S2ScSr (space group R-3m, no. 166), using the CaScS2 cell parameters / HSE06 hybrid DFT / D(E) averaged from about 0.2 eV below to about 0.2 eV above E_F: 0.319 states/eV per atom / Fermi velocity averaged over the Fermi surface: 6.670 10⁵ m/s / G_VRH: 61.13 GPa / E_Hill: 154.4 GPa / C11: 178.8 GPa / C12: 55.52 GPa
MgRh4TiZn2 (space group P4/mmm, no. 123), shear strain of +3.6% between the [100] and [001] directions / DFT-LDA / D(E) averaged from about 0.2 eV below to about 0.2 eV above E_F: 0.372 states/eV per atom / energy difference ΔE with respect to the unstrained lattice: 5.841 meV per atom / shear stress: 3.892 GPa